Computed values

| compound | space group | functional | result |
|---|---|---|---|
| Sc4Mg3In2 | P-3m1 | DFT (r2SCAN) | mean Bader charge (Sc) 0.99 e; mean Bader charge (In) -2.85 e |
| Ca8Pd5Pt | No. 82 | DFT (r2SCAN) | mean Bader charge (Ca) 1.32 e; mean Bader charge (Pd) -1.71 e; mean Bader charge (Pt) -1.98 e |
| Sr4N2F5 | No. 71 | DFT (r2SCAN) | mean Bader charge (Sr) 1.61 e; mean Bader charge (N) -1.04 e; mean Bader charge (F) -0.87 e |
| LaNi4Al | Cmmm | DFT (r2SCAN) | mean Bader charge (La) 1.40 e; mean Bader charge (Ni) -0.75 e; mean Bader charge (Al) 1.59 e |
| VFe4 | No. 87 | DFT (r2SCAN) | mean Bader charge (V) 0.83 e; mean Bader charge (Fe) -0.21 e |
| ScSbSe | No. 129 | DFT (r2SCAN) | mean Bader charge (Sc) 1.65 e; mean Bader charge (Sb) -0.22 e; mean Bader charge (Se) -1.43 e |
| ZnPtCl6 | No. 5 | r2SCAN+rVV10 | mean Bader charge (Zn) 1.21 e; mean Bader charge (Pt) 1.08 e; mean Bader charge (Cl) -0.38 e |
| BaRh2Zn2 | No. 139 | DFT (r2SCAN) | mean Bader charge (Ba) 1.25 e; mean Bader charge (Rh) -0.70 e; mean Bader charge (Zn) 0.07 e |
| Ba3Ni2Zn4 | No. 12 | DFT (r2SCAN) | mean Bader charge (Ba) 1.09 e; mean Bader charge (Ni) -0.72 e; mean Bader charge (Zn) -0.46 e |
| C4H6ClCuN10 | No. 13 | r2SCAN+rVV10 | mean Bader charge (Cu) 0.88 e; mean Bader charge (C) 0.95 e; mean Bader charge (N) -0.46 e; mean Bader charge (H) 0.10 e; mean Bader charge (Cl) -0.69 e |
| MoCrB3 | No. 63 | DFT (r2SCAN) | mean Bader charge (Mo) 1.04 e; mean Bader charge (Cr) 0.91 e; mean Bader charge (B) -0.65 e |
| Sc5TiC4 | C2/m | DFT (r2SCAN) | mean Bader charge (Ti) 1.80 e; mean Bader charge (C) -2.15 e |
| BaPd2Al | No. 194 | DFT (r2SCAN) | mean Bader charge (Ba) 1.25 e; mean Bader charge (Pd) -1.32 e; mean Bader charge (Al) 1.40 e |
| Hf2NiSi | No. 11 | DFT (r2SCAN) | mean Bader charge (Hf) 1.52 e; mean Bader charge (Ni) -1.61 e; mean Bader charge (Si) -1.42 e |
| Rh5ZnAl4 | No. 123 | DFT (r2SCAN) | mean Bader charge (Rh) -1.77 e; mean Bader charge (Zn) 0.45 e; mean Bader charge (Al) 2.10 e |
| La3Ga2Al3 | No. 63 | DFT (r2SCAN) | mean Bader charge (La) 1.34 e; mean Bader charge (Ga) -1.94 e; mean Bader charge (Al) -0.05 e |